Computed values

GaAlN2 in P3m1, +1% biaxial strain in the (0001) plane | PET-MAD-S 1.6 (machine-learned potential) | energy relative to the unstrained cell: 2.929 meV/atom | mean in-plane stress, positive in tension: 4.235 GPa
Zr4VC5 in R-3m, #166, +1.5% biaxial strain in the (0001) plane | PET-MAD-S 1.6 (machine-learned potential) | energy relative to the unstrained cell: 8.259 meV/atom | mean in-plane stress, positive in tension: 7.047 GPa
BiSbSeTe2 in P21/m, #11, +2.4% uniaxial strain along [100] | PBE+D3(BJ) | energy relative to the unstrained cell: 2.959 meV/atom | uniaxial stress, positive in tension: 1.294 GPa
InGaAlP3 in P3m1, #156, -0.75% uniaxial strain along [1-100] | GFN1-xTB (tight binding) | energy relative to the unstrained cell: 0.362 meV/atom | uniaxial stress, positive in tension: -0.682 GPa
GaInAsSb in Pmm2, +6.75% shear strain between [100] and [010] | vdW-DF-C09 | energy relative to the unstrained cell: 7.250 meV/atom | shear stress: 1.198 GPa
InGaO3 in Cm, +0.75% shear strain between [010] and [100] | PBE | energy relative to the unstrained cell: 0.060 meV/atom | shear stress: 0.237 GPa
MnFeSSe, sheet, -1.2% uniaxial strain in its plane, at right angles to a shortest lattice vector | SevenNet-0 (machine-learned potential) | energy relative to the unstrained cell: 0.409 meV/atom | uniaxial stress, positive in tension: -0.382 N/m
LaLuAl2O6 in Imm2, #44, -0.5% biaxial strain in the (100) plane | MACE-MPA-0 (machine-learned potential) | energy relative to the unstrained cell: 0.695 meV/atom | mean in-plane stress, positive in tension: -2.100 GPa
PbGeSe3 in P3m1, #156, +3% biaxial strain in the (0001) plane, other dimensions held | rVV10 (remark: doubtful) | energy relative to the unstrained cell: 13.41 meV/atom
Si7Ge in P-43m, -1.2% biaxial strain in the (001) plane | Tersoff (force field) | energy relative to the unstrained cell: 2.690 meV/atom | mean in-plane stress, positive in tension: -1.764 GPa
Cu4In3Sn in Pmm2, #25, +1% uniaxial strain along [100] | PET-OMat-S (machine-learned potential) | energy relative to the unstrained cell: 0.358 meV/atom | uniaxial stress, positive in tension: 0.597 GPa
PtNiCu2 in C2/m, #12, +1.5% biaxial strain in the (010) plane | EAM (force field) | energy relative to the unstrained cell: 4.434 meV/atom | mean in-plane stress, positive in tension: 3.945 GPa
Mg2Pd3O8 in P63mc, +3.38% shear strain between [1-100] and [0001] | PBEsol | energy relative to the unstrained cell: 1.694 meV/atom | shear stress: 1.425 GPa
Ba3BPO3 in P63/mmc, #194, +2% biaxial strain in the (0001) plane | PBEsol | energy relative to the unstrained cell: 6.515 meV/atom | mean in-plane stress, positive in tension: 2.488 GPa
Ba3Ti2SnO9 in Cmmm, #65, -2.4% uniaxial strain along [100] | r2SCAN | energy relative to the unstrained cell: 7.014 meV/atom | uniaxial stress, positive in tension: -7.176 GPa
Nb3V3Sn2 in R32, #155, +0.8% biaxial strain in the (0001) plane | MACE-MPA-0 (machine-learned potential) | energy relative to the unstrained cell: 1.520 meV/atom | mean in-plane stress, positive in tension: 1.702 GPa
OsSbSe in P21/c, #14, +2.4% biaxial strain in the (001) plane | CHGNet 0.3.0 (machine-learned potential) | energy relative to the unstrained cell: 9.201 meV/atom | mean in-plane stress, positive in tension: 2.933 GPa
ordered Ga0.75Al0.25P0.5As0.5 in Pm, #6, -0.8% biaxial strain in the (001) plane | GFN1-xTB (tight binding) | energy relative to the unstrained cell: 0.988 meV/atom | mean in-plane stress, positive in tension: -0.938 GPa
VHfTaC3 in P-3m1, -0.8% uniaxial strain along [0001] | PET-OMat-S (machine-learned potential) | energy relative to the unstrained cell: 0.942 meV/atom | uniaxial stress, positive in tension: -3.349 GPa
Bi2O2Se in I4/mmm, #139, +4.5% uniaxial strain along [001], other dimensions held | PBE+D3(BJ) | energy relative to the unstrained cell: 13.53 meV/atom | uniaxial stress, positive in tension: 4.925 GPa
Cd2ZnSeTe2 in Imm2, #44, +1% biaxial strain in the (100) plane | SevenNet-0 (machine-learned potential) | energy relative to the unstrained cell: 1.179 meV/atom | mean in-plane stress, positive in tension: 0.585 GPa
SiGe in Pmna, -2% biaxial strain in the (001) plane | GFN1-xTB (tight binding) | energy relative to the unstrained cell: 7.371 meV/atom | mean in-plane stress, positive in tension: -2.619 GPa
ordered WS0.5Se1.5 in P3m1, #156, +1% uniaxial strain along [1-100] | GFN1-xTB (tight binding) | energy relative to the unstrained cell: 1.073 meV/atom | uniaxial stress, positive in tension: 1.811 GPa
HfTi2O6 in C2, +4.5% shear strain between [010] and [100] | PBEsol | energy relative to the unstrained cell: 2.272 meV/atom | shear stress: 0.775 GPa
TaNbO5 in P2/m, #10, +1.12% shear strain between [010] and [100] | PBEsol | energy relative to the unstrained cell: 0.297 meV/atom | shear stress: 0.684 GPa
ordered Hf0.25Zr0.75O2 in P-42m, #111, -3% biaxial strain in the (110) plane | r2SCAN+D3(BJ) | energy relative to the unstrained cell: 17.62 meV/atom | mean in-plane stress, positive in tension: -6.650 GPa
ordered GaTe0.5Se0.25S0.25, 2D form, +1.2% biaxial strain in its plane | LDA | energy relative to the unstrained cell: 2.195 meV/atom | mean in-plane stress, positive in tension: 1.034 N/m
ordered Hf0.25Zr0.5Ti0.25O2 in Cmmm, #65, -2% biaxial strain in the (001) plane | PBE | energy relative to the unstrained cell: 11.15 meV/atom | mean in-plane stress, positive in tension: -7.091 GPa
Ga2Al3BAs6 in P3m1, #156, +0.75% shear strain between [11-20] and [1-100] | MACE-MPA-0 (machine-learned potential) | energy relative to the unstrained cell: 0.121 meV/atom | shear stress: 0.230 GPa
GeSnS3Se in P3m1, -4.5% biaxial strain in the (0001) plane | r2SCAN+D3(BJ) | energy relative to the unstrained cell: 52.87 meV/atom | mean in-plane stress, positive in tension: -9.110 GPa
ordered ZnGe0.25Si0.75N2 in P-4, #81, +0.8% biaxial strain in the (110) plane | LDA | energy relative to the unstrained cell: 1.732 meV/atom | mean in-plane stress, positive in tension: 3.537 GPa
ordered Ge0.4375Si0.5625 in Pm, #6, +1.2% biaxial strain in the (010) plane | PET-OMat-S (machine-learned potential) | energy relative to the unstrained cell: 3.300 meV/atom | mean in-plane stress, positive in tension: 1.993 GPa